Simulation summary

When CHOH adsorbed on Ru(0001) precovered with 1.3 hfac per nm² (1.59 nm² cell, hfac: hexafluoroacetylacetonate) is calculated with RPBE//rev-vdW-DF2 (remark: the same calculation in rev-vdW-DF2 missed its lab check on clean surfaces), the ΔE_f (vs. CH4(g), H2O(g), H2(g)) is 1.90 eV.